reaction Ru(acac)2(CO)2* → Ru(acac)2(CO)* + CO* on Ru(10-15) predosed with 5.9 O per nm², 1.69 nm² cell, acac: acetylacetonate
functional: harmonic transition-state theory on rev-vdW-DF2
remark: this method missed its lab check on clean surfaces' barriers; the layer rearranges into a higher form than its reference, and a lower one may exist; the search may have missed a lower arrangement of the layer; any barrier to entering the layer is left out; may be too fast, as any rise to the separated fragments isn't counted
log10(sr) at 300 °C, with sr the reactive sticking coefficient without blocking by the layer: 0.0

cleavage of TiF4* into TiF3* + F* on an Al3Ti(110) slab terminated by Al and pre-covered by 5.7 C2H5 per nm², supercell area of 1.4 nm²
functional: harmonic transition-state theory on r²SCAN+rVV10//rev-vdW-DF2
remark: the same calculation in rev-vdW-DF2 missed its lab check on clean surfaces' barriers; the barrier may be too high, as the path starts above the reactants' lowest state; the saddle has no imaginary mode on a rigid slab; the layer rearranges into a higher form than its reference, and a lower one may exist; any barrier to entering the layer is left out; may be too fast, as any rise to the separated fragments isn't counted
log10(sr) at 300 °C, with sr the reactive sticking coefficient without blocking by the layer: -1.7

reaction Ni(tmeda)Cl2* → NiCl2* + tmeda* on Ni/Si-terminated NiSi(111) precovered with 3.9 I per nm², 1.54 nm² cell, tmeda: tetramethylethylenediamine
functional: harmonic transition-state theory on optB88-vdW//rev-vdW-DF2
remark: the same calculation in rev-vdW-DF2 missed its lab check on clean surfaces' barriers; the path may rise further; any barrier to entering the layer is left out; only an estimate, as no saddle converged; may be too fast, as any rise to the separated fragments isn't counted
log10(sr) at 300 °C, with sr the reactive sticking coefficient without blocking by the layer: 0.0

SiHCl3* → SiHCl2* + Cl* on Br-precovered, Si-terminated tetragonal MoSi2(112) (6.5 Br/nm²), supercell area of 1.24 nm²
functional: harmonic transition-state theory on rev-vdW-DF2
remark: this method missed its lab check on clean surfaces' barriers; the layer has a lower arrangement that the search missed; the barrier may be too high, as the path starts above the reactants' lowest state; the surface itself rearranges; counts from the reactant's rearranged layer; the top may be too high, as its layer is in a higher form than the reactant's
log10(sr) at 300 °C, with sr the reactive sticking coefficient without blocking by the layer: -21.1

bond scission in HCOOH* to give HCO* and OH* on Ir(211) with a pre-existing CH2CHCH2 adlayer of density 1.8 nm⁻², supercell area of 1.09 nm²
functional: harmonic transition-state theory on optB88-vdW//rev-vdW-DF2
remark: the same calculation in rev-vdW-DF2 missed its lab check on clean surfaces' barriers; any barrier to entering the layer is left out
log10(sr) at 300 °C, with sr the reactive sticking coefficient without blocking by the layer: -0.1

the reaction Cu(hfac)(cod)* → Cu(hfac)* + cod* on Al-terminated θ-CuAl2(001) precovered with 1.6 hfac per nm², 1.83 nm² cell, cod: 1,5-cyclooctadiene, hfac: hexafluoroacetylacetonate
functional: harmonic transition-state theory on r²SCAN+rVV10//rev-vdW-DF2
remark: the same calculation in rev-vdW-DF2 missed its lab check on clean surfaces' barriers; the barrier may be far too high, as the path may not begin at the reactant's lowest pose; the surface itself rearranges; the layer rearranges into a higher form than its reference, and a lower one may exist; may be too fast, as any rise to the separated fragments isn't counted; further bonds break past the saddle
log10(sr) at 300 °C, with sr the reactive sticking coefficient without blocking by the layer: 0.0

the reaction Si2H6* → SiH3SiH2* + H* on Si-terminated TaSi2(10-12) precovered with 7.9 CH3O per nm², 1.53 nm² cell
functional: harmonic transition-state theory on r²SCAN+rVV10//rev-vdW-DF2
remark: the same calculation in rev-vdW-DF2 missed its lab check on clean surfaces' barriers; the layer has a lower arrangement that the search missed; the surface itself rearranges; counts from the reactant's rearranged layer; the top may be too high, as its layer is in a higher form than the reactant's; the search may have missed a lower arrangement of the layer; may include a further rebuilding of the surface; the barrier may be far too high, as the top wasn't joined to the reactant; any barrier to entering the layer is left out; no saddle, as the path falls straight to the products
log10(sr) at 300 °C, with sr the reactive sticking coefficient without blocking by the layer: -7.2

CH3CH2I(ads) → CH2CH2I(ads) + H(ads) on Mo(110) at a (CH3)3CN precoverage of 2.9 nm⁻², supercell area of 1.75 nm²
functional: harmonic transition-state theory on RPBE//rev-vdW-DF2
remark: the barrier may be too high, as the path starts above the reactants' lowest state; the path may rise further; any barrier to entering the layer is left out; only an estimate, as no saddle converged; further bonds break past the saddle
log10(sr) at 300 °C, with sr the reactive sticking coefficient without blocking by the layer: -18.8

N2H4(ad) → 2 NH2(ad) on Rh(111) (CO precoverage: 9.9 nm⁻²), supercell area of 1.01 nm²
functional: harmonic transition-state theory on RPBE//rev-vdW-DF2
remark: any barrier to entering the layer is left out
log10(sr) at 300 °C, with sr the reactive sticking coefficient without blocking by the layer: -10.6

the reaction SiH3CH3* → CH3* + SiH3* on Co/Si-terminated CoSi(100) precovered with 8.5 Cl per nm², 1.17 nm² cell
functional: harmonic transition-state theory on optB88-vdW//rev-vdW-DF2
remark: the same calculation in rev-vdW-DF2 missed its lab check on clean surfaces' barriers; the saddle has no imaginary mode on a rigid slab; the layer rearranges into a higher form than its reference, and a lower one may exist
log10(sr) at 300 °C, with sr the reactive sticking coefficient without blocking by the layer: -31.1

reaction CO* → C* + O* on Al/Co-terminated CoAl(110) precovered with 6.6 AlCl per nm², supercell area of 0.91 nm²
functional: harmonic transition-state theory on rev-vdW-DF2
remark: this method missed its lab check on clean surfaces' barriers; any barrier to entering the layer is left out
log10(sr) at 300 °C, with sr the reactive sticking coefficient without blocking by the layer: -3.6

elementary step AlI* → Al* + I* on the mixed Al/Rh-terminated RhAl(110) surface bearing 8.9 pre-adsorbed O per nm², supercell area of 1.01 nm²
functional: harmonic transition-state theory on optB88-vdW//rev-vdW-DF2
remark: the same calculation in rev-vdW-DF2 missed its lab check on clean surfaces' barriers; the surface itself rearranges; may include a further rebuilding of the surface; any barrier to entering the layer is left out
log10(sr) at 300 °C, with sr the reactive sticking coefficient without blocking by the layer: 0.0

reaction Ni(tmeda)Cl2* → NiCl2* + tmeda* on Al/Ni-terminated NiAl(110) precovered with 11.0 H per nm², 1.64 nm² cell, tmeda: tetramethylethylenediamine
functional: harmonic transition-state theory on optB88-vdW//rev-vdW-DF2
remark: the same calculation in rev-vdW-DF2 missed its lab check on clean surfaces' barriers; any barrier to entering the layer is left out; only an estimate, as no saddle converged; may be too fast, as any rise to the separated fragments isn't counted
log10(sr) at 300 °C, with sr the reactive sticking coefficient without blocking by the layer: 0.0

the reaction CoH(PF3)4* → Co(PF3)4* + H* on Si-terminated CoSi2(111) precovered with 16.1 Si per nm², 1.49 nm² cell
functional: harmonic transition-state theory on RPBE//rev-vdW-DF2
remark: no saddle, and the path may rise further; may be too fast, as any rise to the separated fragments isn't counted
log10 of the reaction probability per incident gas molecule at 300 °C: -11.5

WCl5* → WCl4* + Cl* on H-precovered, Si-terminated tetragonal WSi2(112) (7.2 H/nm²), supercell area of 1.24 nm²
functional: harmonic transition-state theory on optB88-vdW//rev-vdW-DF2
remark: the same calculation in rev-vdW-DF2 missed its lab check on clean surfaces' barriers; the surface itself rearranges; the layer rearranges into a higher form than its reference, and a lower one may exist; may be too fast, as any rise to the separated fragments isn't counted
log10(sr) at 300 °C, with sr the reactive sticking coefficient without blocking by the layer: 0.0

the reaction Ru(tmm)(CO)3* → Ru(tmm)(CO)2* + CO* on Al-terminated RuAl(100) precovered with 6.2 CH3 per nm², 1.61 nm² cell, tmm: trimethylenemethane
functional: harmonic transition-state theory on RPBE//rev-vdW-DF2
remark: DFT didn't follow the whole path; may be too fast, as any rise to the separated fragments isn't counted
log10(sr) at 300 °C, with sr the reactive sticking coefficient without blocking by the layer: -41.9